First-principles data

RbBa7Sr8O16 (space group C2/m) | r2SCAN0 | volume: 18.9 Å³/atom
CdIn2SnAs4 (space group I-4) | r2SCAN+rVV10 | volume: 28.1 Å³/atom